DFT results

Compound	System	Functional	Remark	Infrared intensity (per cell, field normal to the surface) [km/mol]
(101)-oriented alpha-cristobalite SiO2 with 4.9 Q3 Si-OH surface sites per nm²	band of the bend of OH bonded to Si (2 modes per cell) at the reacting site after the step O-MoCl4* + SiH4 → O-MoHCl3* + SiH3Cl (earlier: MoCl5 binds at O-H and loses Cl as HCl), 1.6 nm² cell	rev-vdW-DF2	not checked against measurements; the product may have lower forms	66